Simulation summary

SnO2 (P42/mnm) heavily doped with Ce to 1.7×10²¹ cm⁻³ (6.25% substitution of Sn) (periodic array of neutral dopants, at the undoped r2SCAN lattice, site symmetry mmm) was studied in r²SCAN (remark: not checked against measurements), where its mean nearest-neighbor distance of Ce equals 2.199 Å, its shortest nearest-neighbor distance of Ce equals 2.182 Å, its longest nearest-neighbor distance of Ce equals 2.208 Å, its displacement of Ce from the lattice site equals 0.00 Å and its mean nearest-neighbor distance of the replaced atom in the undoped host equals 2.064 Å.